compound; system; theory; remark; nearest Ir neighbor distance of the Ti solute [Å]; Bader charge of solute Ti [e]; Hirshfeld-partitioned magnetic moment of solute Ti [μ_B]; Voronoi cell volume of the Ti solute [Å³]
Ti at the coincidence interface of Ir(111) with two sheets of graphene; most stable site, one solute atom per 0.83 nm², matched at 13:16 surface cells, rotated by 13.9°, graphene strained by -0.5% and -0.5%; r²SCAN+rVV10; an idealized interface, with no sites tried inside the graphene; 2.61; 1.63; 0.00; 13.7